When BaPd2Sb2 [P4/nmm] is calculated with r2SCAN, the interband ε2 (0.5 eV) is 67, the interband ε2 (0.75 eV) is 35, the interband ε2 (1 eV) is 30, the interband ε2 (1.25 eV) is 18, the interband ε2 (1.5 eV) is 11 and the interband ε2 (2 eV) is 7.4.
When V11Pt [Immm] is calculated with r2SCAN, the interband ε2 (0.5 eV) is 88, the interband ε2 (0.75 eV) is 48, the interband ε2 (1 eV) is 43, the interband ε2 (1.25 eV) is 35, the interband ε2 (1.5 eV) is 32 and the interband ε2 (2 eV) is 24.
When Ta2NiP [Amm2] is calculated with r2SCAN, the interband ε2 (3 eV) is 16 and the interband ε2 (5 eV) is 12.
We ran r2SCAN on Y6GaP2S3 [C2/m] and found that its interband ε2 (3 eV) is 6.8 and its interband ε2 (5 eV) is 6.9.
When SrPdN [P42/mmc] is calculated with r2SCAN, the interband ε2 (0.5 eV) is 17, the interband ε2 (0.75 eV) is 10, the interband ε2 (1 eV) is 3.3, the interband ε2 (1.25 eV) is 2.6, the interband ε2 (1.5 eV) is 2.8 and the interband ε2 (2 eV) is 3.3.
When Nb4VMo5 [P4/mmm] is calculated with r2SCAN, the interband ε2 (3 eV) is 20 and the interband ε2 (5 eV) is 19.
When Pt2CoGa [I4/mmm] is calculated with r2SCAN, the interband ε2 (0.5 eV) is 15, the interband ε2 (0.75 eV) is 20, the interband ε2 (1 eV) is 22, the interband ε2 (1.25 eV) is 21, the interband ε2 (1.5 eV) is 23 and the interband ε2 (2 eV) is 22.
We ran r2SCAN on HgTl [Pm-3m] and found that its interband ε2 (0.5 eV) is 41, its interband ε2 (0.75 eV) is 11, its interband ε2 (1 eV) is 4.2, its interband ε2 (1.25 eV) is 3.1, its interband ε2 (1.5 eV) is 3.5 and its interband ε2 (2 eV) is 3.5.
We ran r2SCAN on YCuSn2 [P4/nmm] and found that its interband ε2 (0.5 eV) is 77, its interband ε2 (0.75 eV) is 50, its interband ε2 (1 eV) is 47, its interband ε2 (1.25 eV) is 33, its interband ε2 (1.5 eV) is 20 and its interband ε2 (2 eV) is 8.9.
When LaPt3Si [I4mm] is calculated with r2SCAN, the interband ε2 (0.5 eV) is 46, the interband ε2 (0.75 eV) is 37, the interband ε2 (1 eV) is 39, the interband ε2 (1.25 eV) is 39, the interband ε2 (1.5 eV) is 26 and the interband ε2 (2 eV) is 18.
When Dy12Re5C15 [P-62m] is calculated with r2SCAN, the interband ε2 (0.5 eV) is 12, the interband ε2 (0.75 eV) is 12, the interband ε2 (1 eV) is 11, the interband ε2 (1.25 eV) is 13, the interband ε2 (1.5 eV) is 18 and the interband ε2 (2 eV) is 14.
We ran r2SCAN+rVV10 on ordered La2Br2.5Cl0.5 [C2/m] and found that its interband ε2 (3 eV) is 3.4 and its interband ε2 (5 eV) is 0.77.
We ran r2SCAN on TaNi4B2 [Cmmm] and found that its interband ε2 (3 eV) is 13 and its interband ε2 (5 eV) is 7.2.
When NiAs-type ScTe [P63/mmc] is calculated with r2SCAN+rVV10, the interband ε2 (0.5 eV) is 30, the interband ε2 (0.75 eV) is 26, the interband ε2 (1 eV) is 19, the interband ε2 (1.25 eV) is 13, the interband ε2 (1.5 eV) is 11 and the interband ε2 (2 eV) is 4.3.
When GaAl8 [I4/mmm] is calculated with r2SCAN, the interband ε2 (0.5 eV) is 142, the interband ε2 (0.75 eV) is 83, the interband ε2 (1 eV) is 38, the interband ε2 (1.25 eV) is 22, the interband ε2 (1.5 eV) is 26 and the interband ε2 (2 eV) is 32.
We ran r2SCAN on EuYIn2 [P4/mmm] and found that its interband ε2 (3 eV) is 9.9 and its interband ε2 (5 eV) is 5.1.
When La2Cu3AlGe4 [P-4m2] is calculated with r2SCAN, the interband ε2 (3 eV) is 18 and the interband ε2 (5 eV) is 9.8.
When Mg14HfZn [P-6m2] is calculated with r2SCAN, the interband ε2 (0.5 eV) is 152, the interband ε2 (0.75 eV) is 118, the interband ε2 (1 eV) is 74, the interband ε2 (1.25 eV) is 48, the interband ε2 (1.5 eV) is 34 and the interband ε2 (2 eV) is 17.
When Pt2Cu [Cmcm] is calculated with r2SCAN, the interband ε2 (0.5 eV) is 121, the interband ε2 (0.75 eV) is 76, the interband ε2 (1 eV) is 62, the interband ε2 (1.25 eV) is 55, the interband ε2 (1.5 eV) is 45 and the interband ε2 (2 eV) is 25.
We ran r2SCAN on Au4InSnSb2 [I4/mmm] and found that its interband ε2 (0.5 eV) is 59, its interband ε2 (0.75 eV) is 37, its interband ε2 (1 eV) is 27, its interband ε2 (1.25 eV) is 27, its interband ε2 (1.5 eV) is 29 and its interband ε2 (2 eV) is 26.
We ran r2SCAN on Fe3Ir [P2/m] and found that its interband ε2 (0.5 eV) is 68, its interband ε2 (0.75 eV) is 60, its interband ε2 (1 eV) is 42, its interband ε2 (1.25 eV) is 32, its interband ε2 (1.5 eV) is 30 and its interband ε2 (2 eV) is 21.
When TaPtCuZn [F-43m] is calculated with r2SCAN, the interband ε2 (0.5 eV) is 0.03, the interband ε2 (0.75 eV) is 6.0, the interband ε2 (1 eV) is 20, the interband ε2 (1.25 eV) is 28, the interband ε2 (1.5 eV) is 42 and the interband ε2 (2 eV) is 25.
When YbPt2 [Fd-3m] is calculated with r2SCAN, the interband ε2 (0.5 eV) is 97, the interband ε2 (0.75 eV) is 57, the interband ε2 (1 eV) is 35, the interband ε2 (1.25 eV) is 20, the interband ε2 (1.5 eV) is 24 and the interband ε2 (2 eV) is 16.
When BaRuAsF [P4/nmm] is calculated with r2SCAN, the interband ε2 (3 eV) is 10 and the interband ε2 (5 eV) is 3.1.
When FeNi5Zn4 [P4/mmm] is calculated with r2SCAN, the interband ε2 (0.5 eV) is 65, the interband ε2 (0.75 eV) is 45, the interband ε2 (1 eV) is 28, the interband ε2 (1.25 eV) is 24, the interband ε2 (1.5 eV) is 23 and the interband ε2 (2 eV) is 15.
We ran r2SCAN on Ta2CrFe [Cmcm] and found that its interband ε2 (0.5 eV) is 91, its interband ε2 (0.75 eV) is 64, its interband ε2 (1 eV) is 49, its interband ε2 (1.25 eV) is 42, its interband ε2 (1.5 eV) is 35 and its interband ε2 (2 eV) is 32.
We ran r2SCAN on CaNi4SbP2 [P4/mmm] and found that its interband ε2 (3 eV) is 9.6 and its interband ε2 (5 eV) is 7.3.
We ran r2SCAN on CoPdIn2 [P4/mmm] and found that its interband ε2 (0.5 eV) is 20, its interband ε2 (0.75 eV) is 19, its interband ε2 (1 eV) is 10, its interband ε2 (1.25 eV) is 9.6, its interband ε2 (1.5 eV) is 9.4 and its interband ε2 (2 eV) is 14.
We ran r2SCAN on Y2RhSn [P4/mmm] and found that its interband ε2 (0.5 eV) is 18, its interband ε2 (0.75 eV) is 22, its interband ε2 (1 eV) is 31, its interband ε2 (1.25 eV) is 30, its interband ε2 (1.5 eV) is 28 and its interband ε2 (2 eV) is 21.
When Ba2MgAl2 [C2/m] is calculated with r2SCAN, the interband ε2 (0.5 eV) is 41, the interband ε2 (0.75 eV) is 30, the interband ε2 (1 eV) is 27, the interband ε2 (1.25 eV) is 19, the interband ε2 (1.5 eV) is 18 and the interband ε2 (2 eV) is 17.
We ran r2SCAN on SrPt4In [F-43m] and found that its interband ε2 (3 eV) is 12 and its interband ε2 (5 eV) is 6.6.
When NiPdAl2 [P4/mmm] is calculated with r2SCAN, the interband ε2 (0.5 eV) is 17, the interband ε2 (0.75 eV) is 7.5, the interband ε2 (1 eV) is 6.6, the interband ε2 (1.25 eV) is 3.2, the interband ε2 (1.5 eV) is 2.5 and the interband ε2 (2 eV) is 4.2.